First-principles data

According to r2SCAN, N_S (4-fold site) in S4V3 (P63/m) (1/16 substitution) has a substitutional energy of 1.14 eV.

At the PBEsol level, AcNaPb2Se4 (I-4m2) shows a hole eff. mass (directional harmonic avg.) of 0.316 m0.

At the TM level, AgF3 (Im-3) shows a mean density of states in a window of roughly ±0.4 eV centred on EF of 0.251 states/eV per atom.

At the HSE06 level, As_Si in GaMo6Si (Pm-3) (1/4 substitution) shows a substitutional energy of 0.85 eV.

At the TASK level, C2N3Ti3Zr2 (C2/m) shows a mean density of states in a window of roughly ±0.2 eV centred on EF of 0.305 states/eV per atom.

At the HSE06 level, Sb_Se (next to 1 Mo and 2 Ti) in Mo3Se3Te5Ti (P1) (1/6 substitution) (remark: doubtful: it includes the strain energy of another functional's geometry) shows a substitutional energy of 2.26 eV.

According to HISS+SOC, the Ca3N6W2(101) surface (I4/mmm) (3.8 Å thick layer) has a calculated minimum direct energy gap of 3.440 eV.

At the MVS level, the AlCa6Mg5(100) surface (Immm) (8.2 Å thick layer) shows a work function φ of 3.18 eV.

According to optB86b-vdW, the Co2GeZn(110) surface (P4/mmm) (4.0 Å thick layer) has a mean density of states in a window of roughly ±0.2 eV centred on EF of 1.540 states/eV per atom, a spin polarisation near the Fermi level of -68.69 % and a largest on-site spin moment of 0.877 μB.

According to r2SCAN, a (110)-oriented slab of Au3Pt (~8 Å thick ({100} of the parent cubic lattice), outermost Au replaced by Ag) has a calculated E_gap of 0.00 eV.

At the r2SCAN level, the O4SnV(110) surface (I41md) (4.6 Å thick layer) shows a γ_surf of 1.13 J/m^2.

According to HSE06, IrRhTi4 (P4/mmm) (remark: doubtful: it includes the strain energy of another functional's geometry) has a formation enthalpy of -0.81 eV atom⁻¹.

According to PBEsol, GeMnTa (P-62m) has a length of lattice vector a of 6.413 angstrom, a c lattice constant of 3.530 angstrom, a density of 12.22 g/cc, an average nearest-neighbor distance of 2.474 angstrom and a shortest nearest-neighbor distance of 2.371 angstrom.

According to LDA, a freestanding sheet of Sb6Se4Te5 (C2/m) (2-layer-thick film) has a conduction band minimum below the vacuum level of 4.73 eV.

At the r2SCAN level, Br5InTl4 (I4/m) shows a cell volume per atom of 37.2 Å3/atom.

According to r2SCAN, AuCuSn2 (P3m1) has a length of lattice vector a of 4.255 angstrom and a c lattice constant of 21.11 angstrom.